DFT results

crystal; space group; system; theory; result
h-BN; -; O–H complex (O_N–H_i), at the measured lattice, charge +1, spin 1/2, about Cs symmetry, nucleus: N with 3 B at 1.46 Å, 1.81 Å from the atom with the most spin; HSE06 hybrid DFT; "¹⁴N isotropic hyperfine coupling constant 21.1 MHz; dipolar hyperfine coupling T of ¹⁴N (A∥ = A_iso + 2T) 9.07 MHz; ¹⁴N NQCC 0.90 MHz; asymmetry parameter of the electric-field-gradient (EFG) tensor 0.04; Voronoi atomic spin population ρ 0.163 electrons; net s-electron spin within the atom's projector augmented-wave sphere 0.009 electrons"
wurtzite GaN; P63mc; Ca on Ga's site next to Ge on Ga's site, charge +1, spin 1/2, about C1 symmetry, nucleus: N with 4 Ga at 1.92 to 1.96 Å, 2.88 Å from the atom with the most spin; DD-PBE0 on HSE06 geometries; "¹⁴N isotropic hyperfine coupling constant 3.52 MHz; dipolar hyperfine coupling T of ¹⁴N (A∥ = A_iso + 2T) 3.68 MHz; ¹⁴N NQCC 0.31 MHz; Voronoi atomic spin population ρ 0.066 electrons"